Au (Fm-3m, no. 225), substitutional Sc on the Au site at the 1/2⟨110⟩ edge dislocation, Burgers vector b = 1/2⟨110⟩, ξ = ⟨112⟩, glide on (111), linear defect density of 1 per 10.0 Å by PBEsol => distance between Sc and its closest neighboring atom in the bulk 2.87 Å, Löwdin partial charge of Sc in bulk material 0.18 e